Formula	Case	Method	Remark	Result
Zn$_{2}$SnO$_{4}$ (P$_{4122}$) with 25% of the Sn sites occupied by W (3.1×10²¹ cm⁻³)	regularly spaced neutral dopants, constrained to the pristine r2SCAN cell, no SO coupling	HSE06 on r²SCAN geometries	not checked against measurements	band velocity relative to the undoped band's (corrected for the array's band folding, conduction band, at the level that one electron per dopant would reach) 0.93; spectral weight kept by the unfolded band (conduction band, at the level that one electron per dopant would reach) 79 %; share of the band on W (conduction band, at the level that one electron per dopant would reach) 9.0 %; share of the band on the replaced atom before doping (conduction band, at the level that one electron per dopant would reach) 6.1 %
heavily Pb-doped Si$_{3}$Ge (P-4m2) with 1.04% substitution on the Si sublattice (3.8×10²⁰ cm⁻³)	chemically ordered alloy, supercell of neutral dopants, mm2 dopant site with 2 Si and 2 Ge nearest neighbors, lattice constants from undoped r2SCAN, SOC not included	LAK on r²SCAN geometries	not checked against measurements; another form is close in energy, and other methods may prefer it	band velocity relative to the undoped band's (corrected for the array's band folding, conduction band, at the level that one electron per dopant would reach) 0.99; spectral weight kept by the unfolded band (conduction band, at the level that one electron per dopant would reach) 98 %; share of the band on Pb (conduction band, at the level that one electron per dopant would reach) 0.7 %; share of the band on the replaced atom before doping (conduction band, at the level that one electron per dopant would reach) 0.7 %
InP (F-43m) with As replacing 3.12% of the P atoms (6.1×10²⁰ cm⁻³)	periodic doping, neutral charge state, lattice vectors held at pristine r2SCAN+rVV10 values, SOC off	TASK on r²SCAN geometries	not checked against measurements	band velocity relative to the undoped band's (corrected for the array's band folding, conduction band, at the level that one electron per dopant would reach) 1.01; spectral weight kept by the unfolded band (conduction band, at the level that one electron per dopant would reach) 100 %; share of the band on As (conduction band, at the level that one electron per dopant would reach) 1.3 %; share of the band on the replaced atom before doping (conduction band, at the level that one electron per dopant would reach) 1.4 %
InAs (F-43m) with Ca on 3.12% of the In sites (5.6×10²⁰ cm⁻³)	periodic array of neutral dopants, at the undoped r2SCAN+rVV10 lattice, no spin-orbit coupling	r2SCAN	not checked against measurements	band velocity relative to the undoped band's (corrected for the array's band folding, at the Fermi surface) 0.86; spectral weight kept by the unfolded band (at the Fermi surface) 90 %; share of the band on Ca (at the Fermi surface) 2.2 %; share of the band on the replaced atom before doping (at the Fermi surface) 0.8 %